| Formula | Symmetry | Case | Method | Remark | Result |
|---|---|---|---|---|---|
| Cs2Ge2Br3I3 | Cm | -3.6% biaxial strain in the (001) plane, other dimensions held | GLLB-SC | doubtful: the gap is so narrow that the bands may be inverted | hole effective mass (harmonic mean over directions) 0.089 m0 |
| TiVN<sub>2</sub> (titanium vanadium nitride) | Pmm2 | -1% isotropic strain within the (010) plane | DFT (LDA) | - | density of states within about 0.2 eV of the Fermi energy 0.732 states/eV per atom; ⟨v<sub>F</sub>⟩ 2.306 10⁵ m/s; energy difference ΔE with respect to the unstrained lattice 4.488 meV per atom; mean in-plane stress (negative in compression) -8.080 GPa |
| Mn<sub>2</sub>NiO<sub>3</sub> (manganese nickel oxide) | P-3m1 | - | DFT (PBE) | doubtful: the cells may differ in a second way, such as a distortion that only some of them made, so their differences needn't come from the stated change | magnetic moment 1.82 Bohr magnetons per atom |
| CSi2 | Imma | - | PBE+SOC | - | density of states within about 0.2 eV of the Fermi energy 0.162 states/eV per atom |